Calculated properties

1. Cr2LaSi2C in P4/mmm, -0.5% uniaxial strain along [001]: DFT-HSE06 lowest ω_opt(Γ) (< 0 if imaginary) 170.4 cm^-1